DFT results

With r2SCAN with HSE06 band edges, we obtain for Ir on Al's site in InAlP2 [P-4m2] (remark: a lower state may be missing; such peaks were too low in GaN) an emission peak if radiative (hole capture at charge -1) of 1.15 eV.
With r2SCAN+rVV10, we obtain for the band of the umbrella of CH3 bonded to Si (2 modes per cell) at the reacting site after the step SiMe3* → SiMe2* + Me* (earlier: SiMe3(NMe2) dissociates at its bond to NMe2) on Al(111) with no preadsorbed species (1.1 nm² cell) (remark: such values missed their lab check in r2SCAN+rVV10; the product may have lower forms) a harmonic wavenumber of the band's lowest mode of 1228 cm-1 and a harmonic wavenumber of the band's highest mode of 1243 cm-1.
Calculations on an O atom (bonded to 4 Zn; 3.34 Å from the defect) at an O vacancy with one H 4.2 Å away (charge -1; as H on metal; the missing O was bonded to 2 In and 2 Zn; the metals nearest to the vacant site are In at 1.6 Å, Zn at 2.0 Å, Zn at 2.5 Å, In at 3.1 Å and Zn at 3.3 Å) in a-InZnO (In:Zn = 1:2) with HSE06 on r2SCAN geometries (remark: such values missed their lab check; a learned potential made the glass; it may ionize in a larger cell; metals trap two of the electrons, and in HSE06 such forms are almost never as stable as charge +1) yield a quadrupole coupling C_Q of ¹⁷O of -3.66 MHz.
With DD-PBE0 on HSE06 geometries, we obtain for the Nb_{Sn}-v_{Sn} complex in rutile SnO2 [P42/mnm, No. 136] (charge -2, spin 1/2, about C1 symmetry, nucleus: Sn with 6 O at 1.93 to 2.12 Å, 2.1 Å from the atom with the most spin) (remark: the isotropic part lacks core polarization) an isotropic ¹¹⁹Sn hyperfine coupling a of 152 MHz and an axial ¹¹⁹Sn hyperfine coupling b (A∥ = a + 2b) of 5.98 MHz.
Calculations on a Pca2_1 ZrO2 (001) slab in vacuum (6 cation layers) (polar axis c, 1×2 cell, with 2 × (OH⁻ added on the positive face and H⁺ added on the negative face), doped with 2 Sc for Zr and 1 O vacancy per 53 Å² cell, dopants in the middle layers) with PBEsol on r2SCAN+rVV10 geometries (remark: not checked against measurements; the doped film is only metastable; includes a lasting rearrangement of the host; includes a rearrangement of a face; sensitive to the arrangement of H; its sign can depend on which middle layer the dopants took) yield a change on doping in the vacuum-level step (polarization's positive face minus polarization's negative face) of -1.29 eV.
Calculations on GaAlAs2 (P-4m2) with Si on 3.12% of the Al sites (3.4×10²⁰ cm⁻³) (ordered alloy, periodic array of neutral dopants, at the undoped r2SCAN lattice, no spin-orbit coupling) with LAK on r2SCAN geometries (remark: not checked against measurements) yield a shift of the valence band edge on doping (aligned at the host's cores) of -0.019 eV, a spectral weight kept by the valence band edge of 99 %, a share of the valence band edge on Si of 0.2 %, a shift of the conduction band edge on doping (aligned at the host's cores) of -0.041 eV, a spectral weight kept by the conduction band edge of 96 % and a share of the conduction band edge on Si of 1.1 %.
Calculations on one H2O molecule in amorphous LaAlO3 (at one cell's lowest site, centred 2.28 Å from the nearest atom of the undisturbed glass, closest contact H to O 1.51 Å, at rest) with r2SCAN+rVV10 (remark: a learned potential made the glass; for the intact gas, which may also react with the glass; a structure isn't fully relaxed) yield a Bader charge of the molecule of -0.09 e, a longest bond length in the molecule of 1.022 Å, a largest displacement of an atom of the glass of 0.22 Å and a strain energy of the glass of 0.32 eV.
Calculations on the reaction AlCl* → Al* + Cl* on Al/Rh-terminated RhAl(110) precovered with 7.9 P per nm² (1.01 nm² cell) with RPBE//rev-vdW-DF2 (remark: the surface itself rearranges; the layer rearranges into a lower form than its reference; the layer has a lower arrangement that the search missed; the barrier may be too high, as the path starts above the reactants' lowest state; counts from the reactant's rearranged layer; the top may be too high, as its layer is in a higher form than the reactant's; the search may have missed a lower arrangement of the layer) yield an activation barrier from the adsorbed reactant of 2.17 eV.
Calculations on an added Rh atom in a-ZrSiO4 (charge +3, Fermi level at mid-gap, mean over cells' lowest sites) with r2SCAN+rVV10 on r2SCAN geometries (remark: not checked against measurements; a learned potential made the glass) yield a solution energy (against bulk Rh) of 3.20 eV and a solution energy (against a free Rh atom) of -2.59 eV.
With harmonic transition-state theory on r2SCAN+rVV10//rev-vdW-DF2, we obtain for the reaction Mo(CH2CHCH2)Cp(CO)2* → Mo(cyclo[CCHCHCHCH])(CH2CHCH2)(CO)2* + H* on Mo(321) precovered with 6.6 CO per nm² (1.67 nm² cell) (remark: the same calculation in rev-vdW-DF2 missed its lab check on clean surfaces' barriers; an adsorbate's ring lies on the surface, and has nearly left its metal; the barrier may be far too high, as the path may not begin at the reactant's lowest pose; the barrier may be too low, as DFT didn't follow the whole path; may be too fast, as any rise to the separated fragments isn't counted) a log10 of the forward rate constant in s⁻¹ (200 °C) of -1.8, a log10 of the forward rate constant in s⁻¹ (300 °C) of 1.0 and a log10 of the forward rate constant in s⁻¹ (400 °C) of 3.0.
Calculations on the reaction O2* → 2 O* on Rh(111) precovered with 2.5 Me-amd per nm² (1.57 nm² cell, Me-amd: N,N'-dimethylacetamidinate) with rev-vdW-DF2 (remark: this method missed its lab check on clean surfaces' barriers; any barrier to entering the layer is left out) yield an energy of the transition state relative to the gas-phase reactant of -1.93 eV.
Calculations on monoclinic (P21/c) Hf0.5Zr0.5O2 with Sc on 9.38% of the cation sites and V on 9.38% of the cation sites (stress-free, one quasi-random Hf13Zr13Sc3V3O64 cell) with r2SCAN+rVV10 (remark: not checked against measurements) yield a shortest edge of the pseudocubic cell of 5.086 Å, a middle edge of the pseudocubic cell of 5.130 Å and a longest edge of the pseudocubic cell of 5.321 Å.